Simulation summary

- SrAg2SnS4 (I222): HSE06 hybrid DFT maximum distance from Sr to its first-shell neighbors 3.351 Å
- Ca$_2$PtCuAl$_4$ (Amm2), at the lattice parameters of Ba$_2$PtCuAl$_4$: HSEsol computed energy gap 0.00 eV